DFT results

PBEsol run on monoclinic Mg4ZnCdO6 in Pm, -1% isotropic strain within the (001) plane finished: theoretical bandgap = 2.47 eV
PBEsol run on PbTiBr6, 2D slab, +3.2% uniaxial strain along the shortest lattice vector, other dimensions fixed finished: ionization energy = 6.73 eV
LDA run on monoclinic NiBrCl in Cc finished: E_form = -0.63 eV atom⁻¹
PBE run on rhombohedral RuVO3 in R3c (remark: not the ground state) finished: DOS within ~0.2 eV of EF = 0.741 states/eV per atom, maximum local spin moment = 0.760 μB
PBE run on MoSeTe, sheet (remark: doubtful) finished: electron affinity χ = 3.52 eV
PET-MAD-S 1.6 (machine-learned potential) run on monoclinic InBNSb in Cm finished: softest optical mode frequency at q = 0 (negative if unstable) = 22.20 cm-1
PBE run on rhombohedral Mo3Cr3Si2 in R32, uniaxially strained by -1.5% along [0001] finished: DOS within ~0.2 eV of EF = 0.656 states/eV per atom, ΔE vs. the undeformed cell = 3.103 meV/atom, uniaxial stress (tension positive) = -4.963 GPa
PET-OMat-S (machine-learned potential) run on tetragonal Mn2Ir3Ni3 in P4mm finished: average volume per atom = 12.7 Å3/atom